{"compound": "amorphous SiC₀.₇₆₉N₀.₁₅₄ (mass density 2.439 g cm⁻³)", "method": "r2SCAN", "remark": "a learned potential made the glass", "total dielectric constant (electronic + ionic)": 11.918}